Computed values

Formula & Symmetry & Case & Functional & Remark & Result \\
\hline
AgCs2Se4Ta & Fddd & uniaxial [010] strain of +1% & rVV10 & - & calculated band gap 2.08 eV \\
Br3Ga2H2I & P3m1 & - & HISS & - & calculated band gap 0.00 eV \\
ScPtPd2 & P4/mmm & at 5 GPa & HSE06 hybrid DFT & without LO-TO splitting & highest zone-center phonon 222 cm-1 \\
MoRuTi & P4/nmm & - & r2SCAN meta-GGA & - & density of states within about 0.2 eV of the Fermi level 0.702 states/eV per atom; Drude plasma energy (mean over directions) 4.626 eV; Drude plasma energy (in the basal plane) 5.172 eV; Drude plasma energy (along c) 3.269 eV; resistivity times mean free path, ρλ (mean over directions) 11.74 10⁻¹⁶ Ω m²; resistivity times mean free path, ρλ (in the basal plane) 9.458 10⁻¹⁶ Ω m² \\